First-principles data

Task: estimate the EAM (force field) result for MoSi2-type AlAu2 (ε_biax = +1% in the (110) plane) (remark: without LO-TO splitting).
Answer: highest phonon wavenumber at q = 0 (without LO–TO splitting) 219 cm^-1

Q: What does MACE-MPA-0 (machine-learned potential) give for Pb4CGe3 (P-4m2, tetragonal) (ε_biax = -3% in the (001) plane) (remark: without LO-TO splitting)?
A: The highest phonon wavenumber at q = 0 (without LO–TO splitting) is 347 cm^-1.

Task: estimate the DFT-PBEsol result for strontium dialuminate (SrAl4O7) (C2/c, monoclinic) (ε_biax = +1% in the (001) plane) (remark: without LO-TO splitting).
Answer: highest phonon wavenumber at q = 0 (without LO–TO splitting) 924 cm^-1

Task: estimate the DFT (r2SCAN) result for In5N2As3 (I-4m2, tetragonal) (remark: without LO-TO splitting).
Answer: highest phonon wavenumber at q = 0 (without LO–TO splitting) 475 cm^-1